DFT results

formula, system, method, result
"(Na, B)-codoped w-ZnO with Na on 16.7% and B on 16.7% of cation sites", "0 GPa, Zn32Na8B8O48 quasirandom supercell, single configuration", r²SCAN+rVV10, effective CN of O 2.3; average bond length l_av of O 1.671 Å
wurtzite ZnO with Na on 16.7% of the cation sites and In on 16.7% of the cation sites, "stress-free, one quasi-random Zn32Na8In8O48 cell", r²SCAN+rVV10, effective CN of O 3.7; average bond length l_av of O 2.007 Å
zinc blende Al0.75Sc0.25N with C on 4.17% of the anion sites and O on 4.17% of the anion sites, "stress-free, one quasi-random Al36Sc12C2N44O2 cell", r²SCAN+rVV10, effective CN of O 3.8; average bond length l_av of O 1.984 Å; effective CN of C 4.0; average bond length l_av of C 1.942 Å
monoclinic (P21/c) Hf0.5Zr0.5O2 with Ag on 6.25% of the cation sites and compensating vacancies on 4.69% of the O sites, "stress-free, one quasi-random Hf15Zr15Ag2O61 cell", r²SCAN+rVV10, effective CN of O 3.3; average bond length l_av of O 2.127 Å
monoclinic Hf0.5Zr0.5O2 (P21/c) alloyed with Ti at 12.5% of the metal sites, "coherent with the (111) plane of the polar phase at +2% biaxial strain, in its own most stable orientation, one SQS supercell (Hf14Zr14Ti4O64)", r²SCAN+rVV10, effective CN of O 3.3; average bond length l_av of O 2.110 Å
"layered hexagonal ZnO co-doped with 8.33 cat% Li and 8.33 cat% Y, held flat", "0 GPa, Zn40Li4Y4O48 quasirandom supercell, single configuration", r²SCAN+rVV10, effective CN of O 4.2; average bond length l_av of O 2.033 Å
non-polar orthorhombic (Pbcn) Hf0.75Zr0.25O2 with Ge on 6.25% of the cation sites, "stress-free, one quasi-random Hf23Zr7Ge2O64 cell", r²SCAN+rVV10, effective CN of O 2.9; average bond length l_av of O 2.067 Å
zinc blende ZnO with Na on 4.17% of the cation sites and Y on 4.17% of the cation sites, "stress-free, one quasi-random Zn44Na2Y2O48 cell", r²SCAN+rVV10, effective CN of O 3.9; average bond length l_av of O 1.977 Å